Computed values

a-In-Ga-O (cation ratio In:Ga = 1:2), O atom (bonded to 1 In and 3 Ga; to 1 In and 2 Ga without the defect; 3.28 Å from the defect) at an O vacancy holding two H (charge +2; as one H on metal and a hydroxyl; the missing O was bonded to 2 In and 1 Ga; nearest metals Ga at 1.9 Å, In at 2.3 Å, In at 2.4 Å, In at 3.4 Å and Ga at 3.5 Å); r2SCAN meta-GGA (remark: not checked against measurements; a learned potential made the glass; includes a lasting rearrangement of the glass; without the cell's charged background, about 0.2 eV higher per unit of positive charge; with the core hole its sign may differ); initial-state ΔBE(O 1s) vs. the O mean in the defect-free film: 0.04 eV; initial-state O 1s core-level binding energy shift relative to the same atom in the defect-free structure: 0.09 eV
amorphous In-Ga oxide (In:Ga = 1:1), O atom (bonded to 1 In and 2 Ga; 2.72 Å from the defect) at an O vacancy holding two H (charge 0; as two H on metals; the missing O was bonded to 2 In and 1 Ga; nearest metals Ga at 1.7 Å, In at 2.2 Å, In at 2.2 Å, In at 3.6 Å and Ga at 3.7 Å); r2SCAN meta-GGA (remark: not checked against measurements; a learned potential made the glass; with the core hole its sign may differ); initial-state ΔBE(O 1s) vs. the O mean in the defect-free film: -0.27 eV; initial-state O 1s core-level binding energy shift relative to the same atom in the defect-free structure: -0.22 eV
amorphous multicomponent oxide with In, Ga and Zn cations in a mole ratio of 2:1:3, O atom (bonded to 2 In and 2 Zn; 3.37 Å from the defect) at an O vacancy (charge 0; the missing O was bonded to 1 Ga and 2 Zn; nearest metals Ga at 1.4 Å, Zn at 1.5 Å, Zn at 2.1 Å, Zn at 3.1 Å and In at 3.5 Å); r2SCAN meta-GGA (remark: not checked against measurements; a learned potential made the glass; with the core hole its sign may differ); initial-state ΔBE(O 1s) vs. the O mean in the defect-free film: 0.42 eV; initial-state O 1s core-level binding energy shift relative to the same atom in the defect-free structure: 0.05 eV
a-Ga2O3, O atom (bonded to 3 Ga; 2.82 Å from the defect) at interstitial H (charge -1; as a hydroxyl; nearest metals Ga at 2.5 Å, Ga at 2.5 Å, Ga at 2.7 Å, Ga at 3.2 Å and Ga at 3.2 Å); r2SCAN meta-GGA (remark: not checked against measurements; a learned potential made the glass; metals trap two of the electrons; without the cell's charged background, about 0.2 eV higher per unit of positive charge; with the core hole its sign may differ); initial-state ΔBE(O 1s) vs. the O mean in the defect-free film: 0.20 eV; initial-state O 1s core-level binding energy shift relative to the same atom in the defect-free structure: -0.22 eV